Simulation summary

Within rev-vdW-DF2, scission of surface-bound Al(CH₃)Cl₂ into surface-bound AlCl₂ and CH₃ on Ni(111) (remark: this method puts whole depositions too far uphill; a bond is so stretched that an adsorbate may be little more than its pieces) is found to have a reaction energy relative to isolated adsorbed species, without coadsorbate interactions of -0.08 eV.

Within RPBE, Rh_3/W₂N(001), tetragonal β-Mo₂N prototype, unterminated (lowest form found, including any reaction with the surface) (remark: the same calculation in r2SCAN+rVV10 missed its lab check; it reacts with the surface, and a lower structure may well be missing; the surface is metastable, as it has a lower form) is found to have an Eb/n relative to isolated adatoms (positive = attractive) of 0.22 eV, an E_f/atom, referenced to the bulk metal of -0.43 eV and a binding energy per atom relative to free atoms (positive = bound) of 5.41 eV.